Calculations on a (110) film of MgRuGa (about 14 Å thick, with In for the outermost Ga) with HSE06 yield a density of states within about 0.2 eV of the Fermi level of 0.362 states/eV per atom.

With r2SCAN, we obtain for the (0001) surface of Ti6Sn2O [P-3m1] (18.9 Å film) a density of states within about 0.2 eV of the Fermi level of 0.996 states/eV per atom.

With HSE06, we obtain for C2Hf3Sn2Zr [P3m1] a density of states within about 0.2 eV of the Fermi level of 0.315 states/eV per atom.

Calculations on a 2D form of NbS2 [P-6m2] (thickness of 4 layers) with vdW-DF-C09 yield a density of states within about 0.2 eV of the Fermi level of 0.895 states/eV per atom.

With mBEEF, we obtain for Cu2P [P4/nmm] a density of states within about 0.2 eV of the Fermi level of 0.315 states/eV per atom.

With LDA, we obtain for the InMgPt (100) surface [I4mm] (15.6-Å-thick slab) a density of states within about 0.2 eV of the Fermi level of 0.277 states/eV per atom.

Calculations on the AuSn (010) surface [Pnma] (10.7-Å-thick slab) with HSE06 yield a density of states within about 0.2 eV of the Fermi level of 0.353 states/eV per atom.

Calculations on Ag5Al3 [C2/m] with TM yield a density of states within about 0.2 eV of the Fermi level of 0.257 states/eV per atom.